Calculated properties

r2SCAN+rVV10 with HSE06 band edges predicts that H at an interstitial site in ordered Mg<sub>0.5</sub>Cd<sub>0.5</sub>Te in No. 115 (in the growth that favours it most) has a formation energy with Fermi level in mid gap of 2.12 eV.
r2SCAN with HSE06 band edges predicts that a F dopant on a S site in AuGaS<sub>2</sub> in No. 9 (site 4a at 0.17 0.38 0.18, in the growth that favours it most) (remark: further charges may be stable) has a formation energy with Fermi level in mid gap of 1.84 eV.
r2SCAN+rVV10 with HSE06 band edges predicts that a native Se interstitial in Ag<sub>2</sub>SnSe<sub>3</sub> in No. 44 (in the growth that favours it most) (remark: further charges may be stable) has a formation energy with Fermi level in mid gap of 0.98 eV.
r2SCAN with HSE06 band edges predicts that a Eu dopant on a Bi site in epsilon-Bi<sub>2</sub>O<sub>3</sub> in No. 56 (in the growth that favours it most) has a formation energy with Fermi level in mid gap of 1.23 eV.
r2SCAN with HSE06 band edges predicts that Sm on Ca's site in Ba2CaPd3O6 in Fmmm (in the growth that favours it most) (remark: further charges may be stable) has a formation energy with Fermi level in mid gap of 0.86 eV.
r2SCAN with HSE06 band edges predicts that interstitial Ni in Ca4NiO6 in R-3c (in equilibrium with the phases into which the crystal would decompose) (remark: further charges may be stable) has a formation energy with Fermi level in mid gap of 3.85 eV.
r2SCAN with HSE06 band edges predicts that a native F interstitial in ReO3-type ScF<sub>3</sub> (in the growth that favours it most) has a formation energy with Fermi level in mid gap of -0.10 eV.
r2SCAN with HSE06 band edges gives an O vacancy in Rb<sub>2</sub>Li<sub>14</sub>Pb<sub>3</sub>O<sub>14</sub> in No. 71 (site 8m at 0.29 0 0.25, in the growth that favours it most) (remark: further charges may be stable) a formation energy with Fermi level in mid gap of 1.53 eV.